Calculated properties

Formula  Space group  System  Theory  Remark  Result
alpha-quartz germanium oxide  -  V_O center, defect charge +1, electron spin 1/2, point symmetry ~C1  DD-PBE0 on HSE06 geometries  this charge is never the stable one  net spin on all the Ge atoms 0.65 electrons; net spin on all the O atoms 0.35 electrons
zincblende SiGe  F4̄3m, #216  V_Si center, chemically ordered alloy, defect charge +1, spin state S = 1/2, approximate point group C3v  DD-PBE0 on HSE06 geometries  sensitive to the k-mesh  net spin on all the Ge atoms 0.69 electrons; net spin on all the Si atoms 0.32 electrons
quartz (silicon dioxide)  P3₂21, #154  (Ge_Si + Ge_Si) complex, defect charge -1, electron spin 1/2, point symmetry ~C1  DFT-HSE06  this charge is never the stable one  net spin on all the Ge atoms 0.43 electrons; net spin on all the O atoms 0.55 electrons; net spin on all the Si atoms 0.01 electrons
germanium  -  (Oᵢ + V_Ge) complex, at the experimental lattice constants, -1 charge state, spin-1/2, near-Cs symmetry  DFT-HSE06  probably depends on the cell's size; sensitive to the k-mesh  net spin on all the Ge atoms 0.97 electrons; net spin on all the O atoms 0.03 electrons